Calculated properties

Q: What does r2SCAN+D3(BJ)-ATM give for trigonal ZrSnPt3Se10 in P3m1, #156?
A: The electronic density of states near the Fermi level (within about 0.4 eV) is 0.122 states/eV per atom.

Task: estimate the DFT-r2SCAN result for a neutral Nb interstitial in Nb3Ni5Sb5 in C2 (26-atom cell).
Answer: maximum atomic displacement in the host lattice 0.265 Å

Task: estimate the OFR2 result for a boron-on-carbon substitution (BC) in hexagonal Hf4AuC2S in P-6m2, #187 (substituted fraction x = 1/8) (remark: doubtful: it includes the strain energy of another functional's geometry).
Answer: energy of substitution 0.88 eV

Task: estimate the r2SCAN+SOC result for monoclinic InAl5N5P in Cm, #8.
Answer: calculated widest DOS gap near the Fermi level E_F 0.299 eV and calculated energy gap between occupied and unoccupied states 0.299 eV